Calculated properties

* beta-zirconium, (100) facet, outermost layer Zr, subsurface Zr: r2SCAN meta-GGA workfunction 3.2 eV [experiment: Zr (β (bcc), Im-3m): work function = 4 eV (polycrystal)]
* SrCuScTe2S (Cmcm), (130) surface, ending in Cu over SrS, from the bulk band edges: HSE06 hybrid DFT EA 3.5 eV
* Ca5Si2O8(CO3) (#14), B_Si defect, site 4e, (x, y, z) = (0.44, 0.22, 0.37), μ limit with the lowest defect E_form: r2SCAN with HSE06 band edges formation energy in the +1 charge state with the Fermi level at the valence band maximum 1.17 eV, formation energy in the 0 charge state with the Fermi level at the valence band maximum 1.56 eV, formation energy in the -1 charge state with the Fermi level at the valence band maximum 2.97 eV
* Cu2CdGeTe3S (Cm), Cu vacancy: HSE06 hybrid DFT (-/0) charge transition level above the VBM 0.03 eV, (-/0) charge transition level below the CBM 0.73 eV
* Ba2LaBiO6 (#12), Vac_Bi defect: r2SCAN with HSE06 band edges ZPL position for hole capture by a center of charge -1 1.99 eV, relaxation energy E_rel (hole capture, initial charge -1) 0.78 eV, average phonon energy for hole capture in charge state -1 42 meV, Huang–Rhys factor S (lower bound, hole capture, q = -1) 18.7, classical hole capture barrier (q = -1) 0.47 eV, emission peak energy for radiative hole capture in charge state -1 1.21 eV
* SbTe (#164): r2SCAN+rVV10 calculated E_gap 0.0 eV
* CuBSe2 (Pna21), F on Se's site, site 4a at 0.11 0.14 0.61: HSE06 hybrid DFT (-/+) charge transition level above the VBM 1.27 eV, (-/+) charge transition level below the CBM 1.34 eV, (2-/-) charge transition level above the VBM 2.13 eV, (2-/-) charge transition level below the CBM 0.47 eV
* rock-salt strontium monotelluride (#225), (110) facet, outermost layer SrTe, subsurface SrTe, from the bulk band edges: r2SCAN+rVV10 ionization potential 4.7 eV
* ZnSe (F-43m), H migration by the interstitial mechanism, zinc-blende, charge -1: HSE06 hybrid DFT 3D migration energy barrier Em 1.08 eV
* ordered Ga0.5Al1.5O3 (#148), Co_Ga defect: r2SCAN with HSE06 band edges (2+/3+) charge transition level above the VBM 0.03 eV, (2+/3+) charge transition level below the CBM 6.85 eV, (+/2+) charge transition level above the VBM 0.47 eV, (+/2+) charge transition level below the CBM 6.41 eV, (0/+) charge transition level above the VBM 1.57 eV, (0/+) charge transition level below the CBM 5.32 eV
* TmMn12 (#119), tantalum dissolved at low concentration: r2SCAN meta-GGA (remark: it replaces Mn; with a chemical potential of 0.0 eV for the replaced atom) solution energy relative to the elemental solute 0.33 eV
* Sr5Ge2N6 (#15), (110) facet, outermost layer N, subsurface Sr, GeN, Sr, N and Sr, from the bulk band edges: HSE06 hybrid DFT ionization potential 3.1 eV
* LaIr3B2 (#191), (10-10) facet, outermost layer B, subsurface 2 Ir: r2SCAN meta-GGA workfunction 5.2 eV
* BaBi2O6 (#70), (111) facet, outermost layer O, subsurface Ba: r2SCAN meta-GGA outward relaxation of surface O atoms relative to the slab center -0.13 Å
* LaFeSi2 (Cmcm), (150) surface, ending in Fe over Si: r2SCAN meta-GGA workfunction 3.6 eV
* KPdPS4 (P42/mnm), (112) surface, ending in S over half a plane of P and 2 S: r2SCAN+rVV10 outward relaxation of surface S atoms relative to the slab center -0.09 Å
* cubic BaSnO3 (Pm-3m), O vacancy: r2SCAN with HSE06 band edges (remark: further charges may be stable) number of unpaired electrons in the +2 charge state 0.00, number of unpaired electrons in the +1 charge state 1, number of unpaired electrons in the 0 charge state 0.00
* CaCoTe2O8 (Cmmm), (111) surface, ending in half a plane of CoO2 over O: r2SCAN+U surface energy σ 1.0 J/m^2
* carborundum (SiC), vacancy-assisted diffusion of substitutional phosphorus on silicon sites, 3C, charge state 0, unpaired electrons: 1: r2SCAN meta-GGA (remark: this method missed its lab check) energy barrier for migration in three dimensions 4.47 eV
* SrNiGe2 (#63), (010) facet, outermost layer Ge, subsurface Sr: r2SCAN meta-GGA mean in-plane tensile surface stress -1.6 N/m
* La2Ni5C3 (#127), (001) facet, outermost layer Ni4C3, subsurface La2Ni: r2SCAN meta-GGA workfunction 5.0 eV
* NaBC6H3F5 (#4), (100) facet, outermost layer HF, subsurface F: r2SCAN+rVV10 mean in-plane tensile surface stress 0.1 N/m
* α-quartz SiO2 (P3221), Al on Si's site next to C on Si's site: r2SCAN meta-GGA pair binding energy (Al_Si^0 + C_Si^+ → (Al_Si-C_Si)^+, positive = bound) 0.81 eV, pair binding energy (Al_Si^0 + C_Si^0 → (Al_Si-C_Si)^0, positive = bound) 0.84 eV, pair binding energy (Al_Si^- + C_Si^0 → (Al_Si-C_Si)^-, positive = bound) 0.43 eV
* ScRuSn (I4/mmm), (105) surface, ending in Sn over Sc, Ru and Sn: r2SCAN meta-GGA workfunction 4.0 eV